Calculated properties

a free-standing HfO2 slab (parent phase: polar orthorhombic Pca21, orientation: (010), cation layers: 7) (polar axis c, bare) was studied in r2SCAN+rVV10 (remark: not checked against measurements), where its surface stress component parallel to the 5.04 Å lattice vector (positive = tensile) equals 1.06 N/m, its surface stress τ transverse to the 5.04 Å unit-cell edge (τ > 0 tensile) equals 1.98 N/m and its absolute value of the shear surface stress τxy with x parallel to the 5.04 Å lattice vector equals 2.40 N/m.
Within r2SCAN+rVV10, a free-standing Hf0.5Zr0.5O2 slab (parent phase: polar orthorhombic Pca21, orientation: (100), cation layers: 6) (polar axis c, Hf and Zr in alternate planes, with 2 HCl taken up on each face per 26 Å² cell) (remark: not checked against measurements) is found to have a surface stress component parallel to the 5.04 Å lattice vector (positive = tensile) of -4.67 N/m, a surface stress τ transverse to the 5.04 Å unit-cell edge (τ > 0 tensile) of -4.92 N/m and an absolute value of the shear surface stress τxy with x parallel to the 5.04 Å lattice vector of 1.38 N/m.